DFT results

SrPt2SnAs (P21/m) by GGA-PBEsol → density of states within about 0.2 eV of the Fermi energy 0.461 states/eV per atom
NiAgCu5 (R3m), (11-20) surface, 6.5 Å film by r²SCAN → density of states within about 0.2 eV of the Fermi energy 0.421 states/eV per atom, spin polarisation near the Fermi level -23.92 %, highest spin magnetic moment among all atomic sites 0.899 Bohr magnetons
LiCe2O3H (100) surface (Immm, No. 71), thickness t = 6.9 Å by GGA-PBEsol → density of states within about 0.2 eV of the Fermi energy 1.538 states/eV per atom, spin polarisation near the Fermi level 90.66 %, highest spin magnetic moment among all atomic sites 0.820 Bohr magnetons
ZrPd2Sb (10-10) surface (P6_3/mmc, No. 194), thickness t = 11.5 Å by r²SCAN → density of states within about 0.2 eV of the Fermi energy 0.399 states/eV per atom
V11Ir (Immm), (001) surface, 6.2 Å film by vdW-DF-C09 → density of states within about 0.2 eV of the Fermi energy 1.452 states/eV per atom
La3Rh4Ga2 (010) surface (C2/m, No. 12), thickness t = 8.4 Å by HSEsol → density of states within about 0.2 eV of the Fermi energy 0.539 states/eV per atom
CuSnBiTe3 (100) surface (P2_1/m, No. 11), thickness t = 9.0 Å by r²SCAN → density of states within about 0.2 eV of the Fermi energy 0.184 states/eV per atom
SrAuSn2 (Cmcm) by OFR2 (remark: doubtful) → density of states within about 0.2 eV of the Fermi energy 0.311 states/eV per atom